Calculated properties

formula; case; method; remark; initial-state O 1s XPS shift produced by the defect at a single atomic site 0.4 Å from its center [eV]; initial-state Si 2p XPS shift produced by the defect at a single atomic site 1.7 Å from its center [eV]; initial-state contribution to the defect-induced Si 2p binding-energy shift ΔE_B, averaged over 2 atoms at a distance of 1.9 Å from the defect center [eV]; initial-state O 1s XPS shift produced by the defect at a single atomic site 2.1 Å from its center [eV]; initial-state O 1s XPS shift produced by the defect at a single atomic site 2.6 Å from its center [eV]; initial-state O 1s XPS shift produced by the defect at a single atomic site 2.7 Å from its center [eV]
SiO2 film on (11-20)-oriented 4H-SiC; "C vacancy (charge 0; 0.8 Å into the 4H-SiC from the interface; nearest its centre are O at 0.4 Å, Si at 1.7 Å and Si at 1.9 Å) in a stack"; PBEsol on HSE06 geometries; "atoms' shifts narrowly missed their lab check; one small model of the interface; atoms move off their sites"; 1.06; 0.59; 0.73; -1.00; 0.22; 0.14